At the PBEsol on HSE06 geometries level, a substitutional Mo impurity at the Si site (Mo(Si)) in 4H-silicon carbide (4H polytype, charge 0, spin 1, on the quasi-cubic site of Si, about C3v symmetry, nucleus: Si with 4 C at 1.86 to 1.89 Å, 3.12 Å from the atom with the most spin, mean of 9 alike) shows a net spin on the atom (in its Voronoi cell) of 0.021 electrons.
At the r2SCAN on HSE06 geometries level, a pair made of a substitutional S impurity at the O site and a substitutional F impurity at the O site (S(O)–F(O)) in monoclinic hafnia (space group #14) (charge 0, spin 1/2, on the O site with 3 Hf at a mean 2.08 Å and the O site with 3 Hf at a mean 2.08 Å, about C1 symmetry, nucleus: Hf with 7 O at 2.05 to 2.27 Å, 3.49 Å from the atom with the most spin) (remark: this charge is never the stable one) shows a net spin on the atom (in its Voronoi cell) of 0.015 electrons.
At the DD-PBE0 on HSE06 geometries level, a pair made of a vanadium interstitial defect and Au at a substitutional site in diamond cubic silicon (space group #227) (charge -1, spin 3/2, about C3v symmetry, nucleus: Si with 4 Si at 2.32 to 2.43 Å and 1 V at 2.49 Å, 2.49 Å from the atom with the most spin, mean of 3 alike) (remark: sensitive to the k-mesh) shows a net spin on the atom (in its Voronoi cell) of 0.087 electrons.
According to r2SCAN on HSE06 geometries, Mg on Zr's site next to Ta on Zr's site in monoclinic ZrO2 (space group P21/c) (charge -2, spin 1/2, about C1 symmetry, nucleus: Zr with 7 O at 2.07 to 2.26 Å, 3.47 Å from the atom with the most spin) has a net spin on the atom (in its Voronoi cell) of 0.022 electrons.
According to PBEsol on HSE06 geometries, a pair made of a substitutional Ge impurity at the La site and a substitutional Ge impurity at the La site (Ge(La)–Ge(La)) in hexagonal lanthana (space group #164) (charge +1, spin 1/2, about C1 symmetry, nucleus: La with 7 O at 2.31 to 3.03 Å, 4.89 Å from the atom with the most spin) (remark: this charge is never the stable one) has a net spin on the atom (in its Voronoi cell) of 0.006 electrons.